DFT results

Compound & Symmetry & System & Method & Remark & Result \\
\hline
C$_2$H$_4$ on the hydroxylated (0001) face of alpha-phase Al$_2$O$_3$ bearing 15.3 bridging OH nm⁻² & - & coverage 0.73 per nm², intact & r2SCAN+rVV10 & - & shortest nonbonded H···O distance between adsorbate H and surface O 2.33 angstrom; largest C-H bond length change, adsorbed minus free molecule 0.004 angstrom; largest change in d(C–C) from the free to the adsorbed molecule 0.003 angstrom \\
A-La$_2$O$_3$ & - & Va$_{O}$ center, on the O site with 6 La neighbours at a mean 2.73 Å, net spin 0 μB at charge +2 and 1 μB at charge +1, in a metastable form at charge +2 & r²SCAN & such values missed their lab check & emission linewidth at 0 K for electron capture by the +2 charge state 0.42 eV \\
isolated Co⁰–Tl⁰ atom pair & - & lowest electronic state found & scalar-relativistic r2SCAN & - & energy difference ΔE between the second-lowest and lowest electronic configurations found at a separation of 1.1 Å 0.02 eV; energy difference ΔE between the second-lowest and lowest electronic configurations found at a separation of 1.2 Å 0.23 eV; energy difference ΔE between the second-lowest and lowest electronic configurations found at a separation of 1.3 Å 0.38 eV; energy difference ΔE between the second-lowest and lowest electronic configurations found at a separation of 1.4 Å 0.71 eV; energy difference ΔE between the second-lowest and lowest electronic configurations found at a separation of 1.5 Å 0.17 eV; energy difference ΔE between the second-lowest and lowest electronic configurations found at a separation of 1.6 Å 0.46 eV \\
Ge(100)-(2×1), with one H on each dimer atom & - & etch step (*Ge)2(*GeH)GeF + H2O(g) → (*Ge)2GeF(OH) + *GeH2 (H2O breaking the Ge-Ge dimer bond), 1.28 nm² cell & r2SCAN+rVV10 & its k-points omit Γ, so the gap may be too wide & calculated electronic gap of the starting thin slab model, counting surface states 1.39 eV; calculated thin-slab band gap including surface states at the transition state 1.42 eV; calculated bandgap of the thin slab with surface states in the adsorbed-product configuration 1.47 eV \\
zinc-blende Si$_{0.5}$Ge$_{0.5}$ & - & W$_{i}$ center, an ordered alloy, in its lowest form at each charge & HSE06 & not checked against measurements & (+/0) donor level above the valence band 0.31 eV; pressure coefficient of ε(+1/0) − E$_V$ -15 meV/GPa; shift per unit pressure of the (+1/0) trap depth measured from the conduction band edge, E$_C$ − E$_T$ -2 meV/GPa \\
Al$_3$Sc & Pm$\bar{3}$m & freestanding 0.61 nm (100) film, 3 atomic layers, both faces Al-terminated, with 6 O atoms/nm² adsorbed in an ordered layer on the top face & PBEsol on rescaled r2SCAN geometries & - & N(E$_F$) per atom of the conductor 0.443 states/(eV atom) \\
the reactant complex of the gas-phase reaction Zr(N(CH3)2)4 + cyclo[NHSiH2NHSiH2] → Zr(NHSiH2NHSiH2N(CH3)2)(N(CH3)2)3 & - & singlet; second reactant: a molecular model of a silazane ring of two Si; surface modeled: silicon nitride & ωB97X-D3(BJ) & - & length of the Zr–N bond that is cleaved in the reaction 2.34 angstrom; Zr-N MBO (bond broken on reaction) 0.35; length of the Si–N bond that is cleaved in the reaction 1.73 angstrom; Si-N MBO (bond broken on reaction) 1.15; separation of the zirconium and nitrogen atoms between which the reaction forms a bond 4.18 angstrom; Mayer bond order of the Zr–N bond formed in the reaction 0.00 \\
Ru/Cu(100), single adatom at a close-packed step & - & - & transition-state theory on RPBE with r2SCAN+rVV10's prefactor & the same calculation in r2SCAN+rVV10 missed its lab check on barriers; the adatom is metastable, as it's lower once it enters or rearranges the surface & terrace diffusion hop rate per path at 25 °C 0.23 s⁻¹; terrace diffusion hop rate per path at 100 °C 110 s⁻¹; terrace diffusion hop rate per path at 250 °C 110000 s⁻¹; terrace diffusion hop rate per path at 400 °C 5.3e+06 s⁻¹ \\
a-In–Ga–Zn–O with cation ratio In:Ga:Zn = 5:1:6 & - & O atom (bonded to 3 In; 3.79 Å from the defect) at an O vacancy (charge +2; the missing O was bonded to 4 In; nearest metals In at 1.8 Å, In at 2.2 Å, In at 2.2 Å, In at 2.8 Å and In at 3.6 Å) & r²SCAN & such values missed their lab check; a learned potential made the glass; includes a lasting rearrangement of the glass & C_Q(¹⁷O) 4.12 MHz; electric-field-gradient (EFG) asymmetry η 0.35 \\
beta-Si$_3$N$_4$ & - & Pb$_{Si}$ center, charge -2, atom: N with 2 Si at 1.67 Å and 1 Pb at 2.23 Å, 2.0 Å from the defect & HSE06 ΔSCF on r2SCAN geometries & such values missed their lab check & nitrogen 1s core-electron binding energy minus its value at the same site in the defect-free lattice -2.56 eV; N 1s core-level binding energy shift relative to the average over N sites in the perfect crystal -2.46 eV \\
CuAu-ordered Ga$_{0.5}$Al$_{0.5}$As & - & Ta$_{Al}$ center, an ordered alloy & r²SCAN & - & d$_{min}$(Ta–As), q = +1 2.51 angstrom; Ta displacement from the ideal lattice site, charge state +1 0.02 angstrom; d$_{min}$(Ta–As), q = 0 2.53 angstrom; Ta displacement from the ideal lattice site, charge state 0 0.02 angstrom \\
GaAs & - & Te$_{As}$ center & r2SCAN with HSE06 band edges & this method missed its lab check & maximum stable charge state 1 e; minimum stable charge q$_{min}$ 0.00 e \\